DFT results

BaMg4Pb2Si in P4/mmm / HSE06 / elastic constant C<sub>33</sub> 65.72 GPa / elastic constant C<sub>44</sub> 28.35 GPa / Poisson's ratio (Hill) 0.242 / longitudinal sound velocity v<sub>l</sub> (polycrystalline) 3.860 km s⁻¹ / polycrystalline transverse sound velocity 2.253 km s⁻¹ / θ<sub>D</sub> from the mean sound velocity 247.8 K
NbTaMo4 in P3m1 / PBEsol / elastic constant C<sub>33</sub> 371.4 GPa / elastic constant C<sub>44</sub> 120.2 GPa / directionally averaged bare plasma frequency 7.442 eV / Drude ħω_p (ab-plane component) 7.735 eV / intraband plasma frequency ω<sub>p</sub> (E ∥ c) 6.818 eV / direction-averaged ρλ 7.550 10⁻¹⁶ Ω m²
Mn<sub>3</sub>Pb in P4mm / PBEsol / elastic constant C<sub>33</sub> 144.9 GPa / elastic constant C<sub>44</sub> 76.49 GPa / highest zone-center phonon frequency of the computed cell 250.0 cm^-1 / maximum local spin moment 2.970 Bohr magnetons / Poisson's ratio (Hill) 0.273 / longitudinal sound velocity v<sub>l</sub> (polycrystalline) 4.175 km s⁻¹
Ti4GaSn in P-6m2 / HSE06 / elastic constant C<sub>33</sub> 264.9 GPa / elastic constant C<sub>44</sub> 70.71 GPa / Poisson's ratio (Hill) 0.267 / longitudinal sound velocity v<sub>l</sub> (polycrystalline) 6.060 km s⁻¹ / polycrystalline transverse sound velocity 3.415 km s⁻¹ / θ<sub>D</sub> from the mean sound velocity 439.9 K
K<sub>2</sub>NaOI in P4/mmm / PBEsol / elastic constant C<sub>33</sub> 54.30 GPa / elastic constant C<sub>44</sub> 17.90 GPa / Poisson's ratio (Hill) 0.226 / longitudinal sound velocity v<sub>l</sub> (polycrystalline) 3.848 km s⁻¹ / polycrystalline transverse sound velocity 2.289 km s⁻¹ / θ<sub>D</sub> from the mean sound velocity 253.1 K
RbCsMgCl<sub>4</sub> in I4mm / PBEsol / elastic constant C<sub>33</sub> 38.60 GPa / elastic constant C<sub>44</sub> 5.63 GPa / Poisson's ratio (Hill) 0.297 / longitudinal sound velocity v<sub>l</sub> (polycrystalline) 3.341 km s⁻¹ / polycrystalline transverse sound velocity 1.795 km s⁻¹ / θ<sub>D</sub> from the mean sound velocity 193.2 K
Ru3InSiGe in I4/mmm / r2SCAN / elastic constant C<sub>33</sub> 288.8 GPa / elastic constant C<sub>44</sub> 41.06 GPa / Poisson's ratio (Hill) 0.359 / longitudinal sound velocity v<sub>l</sub> (polycrystalline) 5.486 km s⁻¹ / polycrystalline transverse sound velocity 2.573 km s⁻¹ / θ<sub>D</sub> from the mean sound velocity 356.6 K
Mg<sub>3</sub>AgCu<sub>2</sub> in P-3m1 / PBEsol / elastic constant C<sub>33</sub> 157.8 GPa / elastic constant C<sub>44</sub> 30.44 GPa / directionally averaged bare plasma frequency 8.404 eV / Drude ħω_p (ab-plane component) 8.438 eV / intraband plasma frequency ω<sub>p</sub> (E ∥ c) 8.335 eV / direction-averaged ρλ 8.579 10⁻¹⁶ Ω m²